Calculated properties

We ran transition-state theory on optB88-vdW//r²SCAN+rVV10 (no better than guessing on published processes) on the initial uptake of bis(2,4-dimethylpentadienyl)ruthenium with no inhibitor on a-Si3N4 [4.3 NH2 + 4.3 NH per nm²] in comparison with a-SiO2 [4.1 OH per nm²] (precursor partial pressure 10 Pa) (remark: r2SCAN+rVV10 missed its lab check on sticking probabilities; first steps on ideal surfaces, not a film's selectivity; one patch of a glass that a learned potential made; the limits are for a further step that takes 1 s or no time; the slab has a lower form; this approach missed its lab check on selectivity; uptake on SiO2 is rough) and found that its lower limit of log10 of the uptake rate on Si3N4 over that on SiO2 (150 °C) is -10.4 and its upper limit of log10 of the uptake rate on Si3N4 over that on SiO2 (150 °C) is -4.5.